Simulation summary

r2SCAN predicts that a Hf atom occupying a Bi lattice site in Ba2ScBiO6 (space group Fm-3m) (1 in 4) has an a of 8.379 Å, a mean dopant-site bond length (CN = 6) of 2.088 Å and a ΔV/V (per-atom volumes) of -0.147 %.